First-principles data

compound & space group & system & functional & electronic density of states near the Fermi level (within about 0.4 eV) [states/eV per atom] \\
\hline
Pt3Ti & Cmmm, orthorhombic & under -0.5% of biaxial strain in the (110) plane & DFT (r2SCAN) & 0.503 \\
C15 V2Zr & Fd-3m, cubic & - & LAK & 2.001 \\